First-principles data

PBE0-D3(BJ) predicts that gaseous [LuEt3]2 has a minimum Lu-C distance from the central atom to a ligand of 2.293 Å, a longest Lu-C bond length, centre to ligand of 2.482 Å, an IAO partial charge of the central Lu atom of 1.13 e, a q_Bader(Lu), central atom of 1.95 e and a M···M distance (M = central atom) of 3.234 Å.